DFT results

We ran PBEsol on r2SCAN+rVV10 geometries on (Zn, Ta) co-doped BaTiO₃ perovskite (1 Zn and 2 Ta on Ti sites per 8 f.u.) (most stable configuration found, fully relaxed, monoclinic Cm, pseudocubic a ≤ b ≤ c) (remark: not checked against measurements) and found that its mean Born effective charge of Ba along a is 2.80 e, its mean Born effective charge of Ba along b is 2.82 e, its mean Born effective charge of Ba along c is 2.82 e, its mean Born effective charge of Zn along a is 3.06 e, its mean Born effective charge of Zn along b is 2.93 e and its mean Born effective charge of Zn along c is 2.93 e.
We ran PBEsol on r2SCAN+rVV10 geometries on perovskite BaTiO3 with 1 Sc for Ti and 1 F for O in 8 formula units (lowest arrangement found, stress-free, space group Cm, pseudocubic axes a ≤ b ≤ c) (remark: not checked against measurements) and found that its mean Born effective charge of Ba along a is 2.75 e, its mean Born effective charge of Ba along b is 2.75 e, its mean Born effective charge of Ba along c is 2.87 e, its mean Born effective charge of Ti along a is 6.17 e, its mean Born effective charge of Ti along b is 6.17 e and its mean Born effective charge of Ti along c is 5.48 e.